Computed values

| compound | space group | case | method | result |
|---|---|---|---|---|
| ordered Hf0.5Zr0.5 | C2/m | - | DFT-PBE | DOS near EF (about ±0.4 eV) 1.016 states/eV per atom; ħω_p (directional average) 3.945 eV; direction-averaged ρλ 14.27 10⁻¹⁶ Ω m²; alloy formation energy referenced to the P63/mmc phases of hafnium and zirconium 3.141 meV/atom |
| GeSi3 | C2/m | (001) surface, 6.7 Å film, hydrogen-capped | DFT-PBE | electron affinity (EA) 3.50 eV |
| Lu-Zr-Pt-Au compound LuZrPtAu3 | Cm | - | SevenNet-l3i5 (machine-learned potential) | Hill shear modulus 35.56 GPa; modulus of elasticity (Hill average) 97.68 GPa; highest Γ-point phonon frequency of the simulation cell 175.0 cm^-1 |
| TaNb2C3 (tantalum niobium carbide) | I4/mmm | neutral point defect V_C (next to 5 Nb and 1 Ta), 30-atom cell, from the pure elements | PET-OMAD-S (machine-learned potential) | E_f -0.04 eV |